Calculated properties

BEEF-vdW (VASP) run on O2 on Be(0001), with oxygen at 1/4 ML finished: ΔE‡(O2 dissociation) = 0.00 eV, E_ads(O2, dissociative) = -8.68 eV, surface work function (WF) before interaction with the incident O2 = 5.78 eV